Calculated properties

B2GP-PLYP-D3(BJ)//ωB97X-D3(BJ) predicts that the gas-phase dissociative ionization e⁻ + CCl3Br → CCl3 + Br⁺ + 2 e⁻ (remark: this method's mean absolute error is over its lab check's limit) has a thermodynamic energy threshold E_thr at 0 K of 13.86 eV.
CCSD(T)//ωB97X-D3(BJ) gives the gas-phase dissociative ionization e⁻ + CH3 → CH2⁺ + H + 2 e⁻ (remark: not checked against measurements) a thermodynamic energy threshold E_thr at 0 K of 15.04 eV.
ωB97M-V//ωB97X-D3(BJ) predicts that the gas-phase dissociative ionization e⁻ + InMe2(NCO) → InMe(NCO) + CH3⁺ + 2 e⁻ (remark: not checked against measurements) has a thermodynamic energy threshold E_thr at 0 K of 12.46 eV.
B2GP-PLYP-D3(BJ)//ωB97X-D3(BJ) gives the gas-phase dissociative ionization e⁻ + Si(vinyl)F3 → Si(vinyl)F2 + F⁺ + 2 e⁻ (remark: not checked against measurements) a thermodynamic energy threshold E_thr at 0 K of 24.33 eV.